Compound & Symmetry & Case & Theory & Remark & Result \\
\hline
ZrTiO4 (zirconium titanate) & No. 12 & (001)-oriented surface, thickness t = 19.4 Å & DFT (PBEsol) & - & mean NN distance 1.900 Å; extent of the slab's atomic coordinates along the surface normal 19.10 Å; shortest nearest-neighbor distance 1.620 Å \\
ZrSnS2Se2 & P2/m & sheet, 1 layer & PBE+D3(BJ) & - & mean NN distance 2.617 Å; thickness between the outermost atoms 3.252 Å; lattice parameter a 3.708 Å; unit-cell parameter b 6.543 Å \\
Fe2CoNi & No. 123 & (110)-oriented surface, thickness t = 4.1 Å & DFT (PBE) & - & mean NN distance 2.375 Å; extent of the slab's atomic coordinates along the surface normal 2.200 Å; shortest nearest-neighbor distance 2.366 Å \\
SnPbO2 & No. 129 & isolated sheet, 4-layer slab & rev-vdW-DF2 & - & mean NN distance 2.279 Å; thickness between the outermost atoms 17.62 Å; average spacing between neighboring layers 5.096 Å \\
D1a WNi4 & - & (110)-oriented surface, thickness t = 8.0 Å & DFT (PBEsol) & - & mean NN distance 2.451 Å; extent of the slab's atomic coordinates along the surface normal 6.992 Å; shortest nearest-neighbor distance 2.437 Å \\
AlN & - & (001) film, about 10 Å thick, with In for the outermost Al & DFT (PBEsol) & - & mean NN distance 2.028 Å; thickness between the outermost atoms 8.827 Å; substituent–host nearest-neighbor distance in the film 2.035 Å \\
Nb2Mo3 & No. 12 & (100)-oriented surface, thickness t = 6.5 Å & r2SCAN meta-GGA & - & mean NN distance 2.623 Å; extent of the slab's atomic coordinates along the surface normal 4.858 Å; shortest nearest-neighbor distance 2.583 Å \\
delta′-Ti2N & I41/amd & (110) surface, 4.4 Å film & DFT (PBEsol) & - & mean NN distance 1.953 Å; extent of the slab's atomic coordinates along the surface normal 2.827 Å; shortest nearest-neighbor distance 1.916 Å \\
GaAlPSb & No. 160 & (11-20)-oriented surface, thickness t = 8.3 Å & DFT (PBEsol) & - & mean NN distance 2.426 Å; extent of the slab's atomic coordinates along the surface normal 7.267 Å; shortest nearest-neighbor distance 2.340 Å \\
VNiP & F-43m & (110) surface, 7.6 Å film & DFT (PBEsol) & - & mean NN distance 2.273 Å; extent of the slab's atomic coordinates along the surface normal 5.730 Å; shortest nearest-neighbor distance 2.205 Å \\
GaAlSb2 & No. 160 & (11-20)-oriented surface, thickness t = 8.6 Å & DFT-LDA & - & mean NN distance 2.626 Å; extent of the slab's atomic coordinates along the surface normal 7.132 Å; shortest nearest-neighbor distance 2.604 Å \\
NiB & Cmcm & (001) surface, 6.0 Å film & DFT (PBE) & - & mean NN distance 1.929 Å; extent of the slab's atomic coordinates along the surface normal 4.342 Å; shortest nearest-neighbor distance 1.780 Å \\
RuNiSi4 & No. 123 & (101)-oriented surface, thickness t = 12.7 Å & DFT (PBEsol) & - & mean NN distance 2.308 Å; extent of the slab's atomic coordinates along the surface normal 10.75 Å; shortest nearest-neighbor distance 2.259 Å \\
L10 iron platinum & - & (110)-oriented surface, thickness t = 5.7 Å & DFT (PBEsol) & - & mean NN distance 2.625 Å; extent of the slab's atomic coordinates along the surface normal 3.739 Å; shortest nearest-neighbor distance 2.613 Å \\
Ta4N5 & No. 87 & (001)-oriented surface, thickness t = 8.6 Å & DFT (PBE) & - & mean NN distance 2.072 Å; extent of the slab's atomic coordinates along the surface normal 6.869 Å; shortest nearest-neighbor distance 2.040 Å \\
InP (indium phosphide) & - & film, in (110) orientation,, ~10 Å thick, outermost P replaced by As & DFT (PBEsol) & - & mean NN distance 2.539 Å; thickness between the outermost atoms 9.050 Å; substituent–host nearest-neighbor distance in the film 2.583 Å \\
body-centered cubic niobium & - & (111)-oriented surface, thickness t = 3.8 Å & DFT (PBEsol) & - & mean NN distance 2.540 Å; extent of the slab's atomic coordinates along the surface normal 2.387 Å; shortest nearest-neighbor distance 2.387 Å \\
HfTiO4 (hafnium titanate) & No. 109 & (110)-oriented surface, thickness t = 4.7 Å & DFT (PBEsol) & - & mean NN distance 1.861 Å; extent of the slab's atomic coordinates along the surface normal 4.189 Å; shortest nearest-neighbor distance 1.815 Å \\
HgZnS2 & No. 156 & (11-20)-oriented surface, thickness t = 8.0 Å & DFT (PBE) & - & mean NN distance 2.363 Å; extent of the slab's atomic coordinates along the surface normal 6.689 Å; shortest nearest-neighbor distance 2.278 Å \\
Hf4ZnSi & No. 97 & (100)-oriented surface, thickness t = 6.6 Å & DFT (PBE) & - & mean NN distance 2.708 Å; extent of the slab's atomic coordinates along the surface normal 4.791 Å; shortest nearest-neighbor distance 2.631 Å \\
rhombohedral GeSe & R3m & (11-20) surface, 15.7 Å film & DFT (PBEsol) & - & mean NN distance 2.593 Å; extent of the slab's atomic coordinates along the surface normal 13.74 Å; shortest nearest-neighbor distance 2.533 Å \\
TiCrC2 & No. 166 & (11-20)-oriented surface, thickness t = 7.3 Å & DFT (PBEsol) & doubtful & mean NN distance 1.964 Å; extent of the slab's atomic coordinates along the surface normal 6.011 Å; shortest nearest-neighbor distance 1.850 Å \\
orthorhombic ruthenium diboride & - & (100)-oriented surface, thickness t = 14.2 Å & DFT (PBEsol) & - & mean NN distance 1.903 Å; extent of the slab's atomic coordinates along the surface normal 12.69 Å; shortest nearest-neighbor distance 1.705 Å \\
LiVO2 & No. 166 & (11-20)-oriented surface, thickness t = 8.3 Å & DFT (PBEsol) & - & mean NN distance 1.929 Å; extent of the slab's atomic coordinates along the surface normal 6.973 Å; shortest nearest-neighbor distance 1.863 Å \\